DFT results

Within DD-PBE0 on HSE06 geometries, S on O's site next to interstitial Cu in monoclinic HfO2 (P21/c) (charge 0, spin 1/2, on the O site with 3 Hf at a mean 2.08 Å, about C1 symmetry, nucleus: Hf with 7 O at 2.03 to 2.29 Å, 4.4 Å from the atom with the most spin) (remark: hardly checked against measurements for such a metal; this charge is never the stable one; the orbital term is left out, and may be large; the isotropic part lacks core polarization) is found to have an isotropic hyperfine coupling constant of ¹⁷⁷Hf of 42.6 MHz and a dipolar ¹⁷⁷Hf hyperfine coupling constant T (A∥ = a_iso + 2T) of 1.23 MHz. An Al–Y defect pair (AlSi–YHf) in zircon-type hafnium(IV) silicate (charge -1, spin 1/2, about Cs symmetry, nucleus: Hf with 8 O at 2.11 to 2.27 Å, 4.27 Å from the atom with the most spin) was studied in PBEsol on HSE06 geometries (remark: the isotropic part lacks core polarization), where its isotropic hyperfine coupling constant of ¹⁷⁷Hf equals -2.11 MHz and its dipolar ¹⁷⁷Hf hyperfine coupling constant T (A∥ = a_iso + 2T) equals 0.17 MHz. A C–C defect pair (CO–CO) in ordered Hf₀.₅Zr₀.₅O₂ (Pc) (polar orthorhombic phase, Hf and Zr in alternate (001) planes, charge +1, spin 1/2, on the O site with 2 Hf and 2 Zr at a mean 2.19 Å and the O site with 2 Hf and 2 Zr at a mean 2.19 Å, about C1 symmetry, nucleus: Hf with 7 O at 2.05 to 2.26 Å, 4.72 Å from the atom with the most spin) was studied in DD-PBE0 on HSE06 geometries (remark: hardly checked against measurements for such a metal; this charge is never the stable one; the isotropic part lacks core polarization), where its isotropic hyperfine coupling constant of ¹⁷⁷Hf equals 10.5 MHz and its dipolar ¹⁷⁷Hf hyperfine coupling constant T (A∥ = a_iso + 2T) equals 0.72 MHz.